r2SCAN with semicore states run on non-crystalline In-Ga oxide of metal composition In:Ga = 1:2, 24 In atoms, defect-free, melt-quenched sample 7 (remark: such values missed their lab check, which had only other elements; a learned potential made the glass) finished: mean absolute C_Q(¹¹⁵In) (all sites) = 259 MHz, average magnitude of C_Q(¹¹⁵In) for the 9 In atoms bonded to 5 O = 259 MHz, average magnitude of C_Q(¹¹⁵In) for the 13 In atoms bonded to 6 O = 255 MHz
LAK on r2SCAN geometries run on amorphous In2O3, 72 In atoms, defect-free, quenched sample 7 (remark: such values missed their lab check, which had only other elements; a learned potential made the glass) finished: mean absolute C_Q(¹¹⁵In) (all sites) = 201 MHz, average magnitude of C_Q(¹¹⁵In) for the 6 In atoms bonded to 4 O = 246 MHz, average magnitude of C_Q(¹¹⁵In) for the 32 In atoms bonded to 5 O = 223 MHz, average magnitude of C_Q(¹¹⁵In) for the 34 In atoms bonded to 6 O = 172 MHz
r2SCAN with semicore states run on non-crystalline In-Ga oxide of metal composition In:Ga = 3:1, 54 In atoms, defect-free, melt-quenched sample 5 (remark: such values missed their lab check, which had only other elements; a learned potential made the glass) finished: mean absolute C_Q(¹¹⁵In) (all sites) = 212 MHz, average magnitude of C_Q(¹¹⁵In) for the 16 In atoms bonded to 5 O = 235 MHz, average magnitude of C_Q(¹¹⁵In) for the 34 In atoms bonded to 6 O = 203 MHz, average magnitude of C_Q(¹¹⁵In) for the 3 In atoms bonded to 7 O = 160 MHz
r2SCAN meta-GGA run on amorphous mixed oxide of indium, gallium and zinc in the atomic proportions 5:1:3, defect-free (remark: such values missed their lab check, which had only other elements; a learned potential made the glass) finished: mean ¹¹⁵In NQCC magnitude (C_Q, average of 6 quenched configurations) = 197 MHz, lower end of the range of mean ¹¹⁵In C_Q magnitudes across 6 quenched samples = 178 MHz, mean absolute ¹¹⁵In quadrupolar coupling constant C_Q (maximum of 6 quenched samples) = 207 MHz, 1σ quench-to-quench scatter of the mean absolute C_Q of ¹¹⁵In (6 quenched samples) = 11 MHz